DFT results

- 4H-SiC, defect pair of B incorporated on the Si sublattice and F incorporated on the C sublattice, energetically preferred configuration in each charge state: r2SCAN meta-GGA (remark: not checked against measurements) relaxation volume in charge state 0 -1.1 Å³, formation energy sensitivity to equibiaxial tensile strain in the (001) plane for the defect with charge 0, ∂E_form/∂ε 119 meV/%, strain sensitivity of the defect formation energy under [100] uniaxial tensile stress, signed minimum over orientations (q = 0) -30 meV/%, strain sensitivity of the defect formation energy under [100] uniaxial tensile stress, signed maximum over orientations (q = 0) 203 meV/%
- a-SiO2 slab with 4.1 surface OH per nm², reaction O-H* + CoCp2 → O-Co(C5H5)* + CpH (CoCp2 = bis(cyclopentadienyl)cobalt) at a full inhibitor layer of bis(dimethylamino)dimethylsilane (bound by SiMe2(NMe2)2 + H* → SiC4H12N* + C2H7N; 2.1 per nm²), less one molecule per cell,, 1.45 nm² periodic slab, gas held at 10 Pa: transition-state theory on HSE06-D3(BJ)//r2SCAN+rVV10 (remark: not checked against measurements; one patch of a glass that a learned potential made; the reference layer relaxed to a lower form; the slab has a lower form; with estimated vibrations) kB T² d ln k_des/dT for the gaseous product at 250 °C 0.66 eV, log10[k_des(product) (s⁻¹)] at 250 °C 12.3
- gas-phase ion-pair formation e⁻ + ZnMe(OAc) → ZnMe⁺ + OAc⁻ + e⁻: ωB97M-V//ωB97X-D3(BJ) (remark: not checked against measurements) thermochemical threshold at 0 K 8.64 eV
- LaAuIn (P-62m, no. 189), geometry optimized at the r²SCAN level: r2SCAN + spin-orbit coupling average carrier speed at the Fermi level 4.17 ×10⁵ m/s
- amorphous Al3O3N, reaction Al-O + H2O → Al-OH + H-O of one molecule with one Al-O bond, at one 1.79 Å bond picked as typical, with the attacked Al bonded to 2 O and 2 N, and the leaving O to 3 Al at angles of 89° and 131° to the bond, at the transition state: r2SCAN+rVV10 (remark: a learned potential made the glass; the attacked bond doesn't fully break) d(Al–O) between the attacked and leaving atoms 2.34 Å, Al–O distance (attacked atom to the molecule's O) 1.85 Å, distance of the transferred hydrogen atom from the molecule's oxygen atom 1.03 Å, O···H distance (leaving atom to transferred atom) 1.43 Å
- zinc-blende BP (F-43m), H on P's site: HSE06 hybrid DFT (remark: a charge may not be stable) charge-state transition level (2+/+) referenced to the VBM 0.03 eV, charge-state transition level (2+/+) under the CBM 1.93 eV
- an O vacancy holding two H in amorphous Ga2O3, mean over sites: HSE06 + transition-state theory with r2SCAN prefactors (remark: a learned potential made the glass; not checked against measurements) log10 of the lowest-barrier hop rate per second, two H on metals → H2, charge 0, 100 °C -5.3, log10 of the lowest-barrier hop rate per second, two H on metals → H2, charge 0, 250 °C -0.1, log10 of the lowest-barrier hop rate per second, two H on metals → H2, charge 0, 400 °C 2.9
- unimolecular decomposition of GaO2(g) to GaO(g) and O(g): PBE0-D3(BJ)//ωB97X-D3(BJ) (remark: not checked against measurements) bond dissociation energy at 0 K 3.02 eV
- gas-phase reaction (CH3)3CNH2 → CH3C(CH3)NH2 + CH3: optB88-vdW//PBE0-D3(BJ) ΔH_rxn at 298 K 316.9 kJ mol⁻¹
- gaseous CF3CN, name: trifluoroacetonitrile: binary-encounter-Bethe (BEB) theory on Hartree-Fock orbitals with an ωB97M-V threshold (remark: not checked against measurements) incident electron energy at maximum ionization cross section 113 eV
- CaNiGe2 (Cmcm), r2SCAN structure, axes c < a < b: PBEsol + Boltzmann transport with a constant mean free path (remark: the same calculation in r2SCAN missed its lab check) 295 K Hall concentration (unsigned, from the mean Hall coefficient) 4.48 ×10²² cm⁻³, μH(295 K) per nm of mean free path 1.06 cm²/Vs
- a-Si3N4 with 4.3 NH2/nm² and 4.3 NH/nm², reaction N-[C3H7Cl2Si]* + MoO2Cl2 → N-MoOCl2(O[C3H7Cl2Si])* at a full inhibitor layer of trichloro(propyl)silane (bound by Si(nPr)Cl3 + H* → SiC3H7Cl2* + HCl; 2.6 per nm²), less one molecule per cell,, 1.16 nm² supercell: optB88-vdW//r2SCAN+rVV10 (remark: not checked against measurements; an unconfirmed saddle; its edge-sharing tetrahedra may be unusually reactive; one patch of a glass that a learned potential made; the slab has a lower form) TS energy relative to separated reactants 1.34 eV, Ea from the adsorbed state 2.05 eV
- amorphous In-Ga-Zn-O (In:Ga:Zn = 2:1:1), Ga atom (bonded to 5 O; to 4 O without the defect; 2.41 Å from the defect) at an O vacancy holding two H (charge +2; as one H on metal and a hydroxyl; the missing O was bonded to 1 In, 1 Ga and 2 Zn; nearest metals In at 1.8 Å, Zn at 2.0 Å, Zn at 2.2 Å, Ga at 2.4 Å and Zn at 3.6 Å): r2SCAN meta-GGA (remark: not checked against measurements; a learned potential made the glass; without the cell's charged background, about 0.2 eV higher per unit of positive charge; with the core hole its sign may differ) Ga 1s binding energy shift without final-state effects, relative to the Ga average in the defect-free film 0.04 eV, ΔEB(Ga 1s, initial state) with respect to the same site in the defect-free cell 0.12 eV
- the reaction AlHCl* → AlCl* + H* on Al/Sc-terminated Al3Sc(111): harmonic transition-state theory on r2SCAN+rVV10//rev-vdW-DF2 (remark: the same calculation in rev-vdW-DF2 missed its lab check on barriers) log10 k_fwd (s⁻¹) at 200 °C 10.0, log10 k_fwd (s⁻¹) at 300 °C 10.6, log10 k_fwd (s⁻¹) at 400 °C 11.0, 300 °C reverse rate constant per site at unit coverages, log10(k/s⁻¹) 8.1
- amorphous InGaZnO4 (cooled at 270 K/ps), O atom (neighbours Ga at 1.85 Å (which has 4 O), Zn at 2.00 Å (4 O), Zn at 2.08 Å (5 O), Zn at 2.28 Å (5 O); H at 2.00 Å; 2.0 Å from the defect) at interstitial H (charge 0; as H on metal; nearest metals Zn at 1.8 Å, Ga at 2.3 Å, Zn at 2.4 Å, Ga at 2.5 Å and Ga at 3.3 Å): LAK on r2SCAN geometries (remark: a learned potential made the glass; the structure isn't a minimum in HSE06; this form is never the stable one in HSE06) s-projected atomic spin population (PAW sphere) 0.009 electrons, p-projected spin density integrated over the atomic PAW sphere 0.126 electrons
- free-standing (100) slab of monoclinic (P21/c) Hf0.5Zr0.5O2 with 6 cation layers, alternating Hf and Zr planes, 2×1 supercell, clean surfaces: r2SCAN+rVV10 (remark: not checked against measurements) surface energy (mean of both faces) 2.06 J m⁻², ΔE_tot w.r.t. the bulk P21/c phase 589.2 meV per cation, unsigned vacuum potential jump ΔV_vac between opposite faces 0.00 eV